The reaction Si-Si + H2S → Si-SH + H-Si of one molecule with one Si-Si bond in a-SiC:H with 42 at.% H (modeled as Si40C44H60) (at one 2.31 Å bond picked as typical, with the attacked Si bonded to 1 H, 2 C and 1 Si, and the leaving Si to 2 C and 2 Si at angles of 103°, 113° and 114° to the bond, with the molecule beside it, before it reacts) was studied in r²SCAN+rVV10 (remark: the glass is a bond-switching model), where its distance from the attacked Si to the leaving Si equals 2.31 Å, its distance from the attacked Si to the molecule's S equals 3.65 Å, its distance from the molecule's S to the transferred H equals 1.34 Å and its distance from the leaving Si to the transferred H equals 3.92 Å. Within r²SCAN+rVV10, the reaction Si-Si + H2S → Si-SH + H-Si of one molecule with one Si-Si bond in a-Si:H with 10 at.% H (H12Si108 model) (at one 2.41 Å bond picked as typical, with the attacked Si bonded to 4 Si, and the leaving Si to 4 Si at angles of 90°, 107° and 118° to the bond, with the molecule beside it, before it reacts) (remark: a learned potential made the glass) is found to have a distance from the attacked Si to the leaving Si of 2.42 Å, a distance from the attacked Si to the molecule's S of 3.76 Å, a distance from the molecule's S to the transferred H of 1.37 Å and a distance from the leaving Si to the transferred H of 4.36 Å.